Computed values

GaInSSe, 2D sheet, isotropic in-plane strain of -0.75%; PBE; E_strain 1.113 meV per atom; avg. in-plane σ_2D (tension > 0) -0.598 N/m
W3Ta in Pm-3n, +1% (110) biaxial strain; PET-OMAD-S (machine-learned potential); E_strain 4.240 meV per atom; average of the two in-plane principal stresses (tension taken as positive) 4.038 GPa
HfZrSiGeO8 in I-4, +2.25% shear strain between [110] and [001]; PBE; E_strain 1.133 meV per atom; shear stress τ 1.540 GPa
Cs2RbTaO8 in I-42m, +3% biaxial strain in the (001) plane; SevenNet-0 (machine-learned potential); E_strain 5.138 meV per atom; average of the two in-plane principal stresses (tension taken as positive) 1.390 GPa
ZnMgO2 in R3m, (0001)-plane biaxial strain: +1.6%, cell clamped out of plane; PBEsol; E_strain 5.464 meV per atom; average of the two in-plane principal stresses (tension taken as positive) 4.776 GPa
Ti4SeS7, 2D sheet, uniaxially strained by +1.5% along a shortest lattice vector; LDA (remark: doubtful: the cells may differ in a second way, such as a distortion that only some of them made, so their differences needn't come from the stated change); E_strain 1.550 meV per atom; σ_2D (uniaxial, tensile positive) 1.131 N/m
Cu2CoSnS4 in Fmm2, +1% biaxial strain in the (001) plane; PET-OMat-S+D3(BJ) (machine-learned potential); E_strain 0.906 meV per atom; average of the two in-plane principal stresses (tension taken as positive) 0.786 GPa
ZrSiC2 in P6_3mc, uniaxial [0001] strain of -1.5%; MACE-MPA-0 (machine-learned potential); E_strain 1.895 meV per atom; stress along the uniaxial loading direction (positive for tension) -3.064 GPa
Ga3AsSb2 in I-4m2, +1.5% (001) biaxial strain; LDA; E_strain 3.078 meV per atom; average of the two in-plane principal stresses (tension taken as positive) 1.336 GPa
GaInAsSb in Pmm2, -1.5% (001) biaxial strain; PET-OMAD-S (machine-learned potential); E_strain 2.644 meV per atom; average of the two in-plane principal stresses (tension taken as positive) -1.009 GPa
Ni9PtFeMn in P4mm, [110]–[001] shear strain: +3.6%; PET-OMat-S (machine-learned potential); E_strain 5.676 meV per atom; shear stress τ 4.421 GPa
ZrMo5N6 in C2/m, +2% biaxial strain in the (010) plane; PET-OMAD-S (machine-learned potential); E_strain 15.35 meV per atom; average of the two in-plane principal stresses (tension taken as positive) 12.01 GPa
InAlSc4N6 in C2/m, uniaxially strained by +1% along [010], zero transverse strain; PET-OMAD-S (machine-learned potential); E_strain 1.300 meV per atom; stress along the uniaxial loading direction (positive for tension) 3.811 GPa
K6Si2O7 in P2_1/c, +3% (100) biaxial strain; r2SCAN; E_strain 7.314 meV per atom; average of the two in-plane principal stresses (tension taken as positive) 2.391 GPa
NiAuSn8 in C222, +1% biaxial strain in the (001) plane; PBE (remark: doubtful); E_strain 1.655 meV per atom
KCsClI in R3m, [1-100]–[0001] shear strain: +2.25%; PBE; E_strain 0.589 meV per atom; shear stress τ 0.188 GPa